Calculated properties

product complex of the gas-phase reaction Hf(CH3O)3Cp + SiF(OH)(OSiH3)2 → Hf(OSiF(OSiH3)2)(CH3O)2Cp + CH3OH, singlet; second reactant: a molecular model of a silanol beside a fluoride; surface modeled: silica; ωB97M-V//ωB97X-D3(BJ) (remark: not checked against measurements); 298 K enthalpy referenced to the isolated reactants -94.1 kJ/mol
surface reaction SiI3N(CH3)2_ads → N(CH3)2_ads + SiI3_ads on Mo3Si(110), Si termination; harmonic transition-state theory on RPBE//rev-vdW-DF2; log10(k_rev/s⁻¹) at 300 °C, per site at unit coverages -1.0; log₁₀ of the surface reaction probability per collision from the gas phase at 300 °C -11.9